First-principles data

Task: estimate the RPBE result for the Σ53 (950)[001] symmetric tilt grain boundary in fcc Al (remark: the same calculation in r2SCAN missed its lab check).
Answer: grain boundary formation energy 0.513 J/m2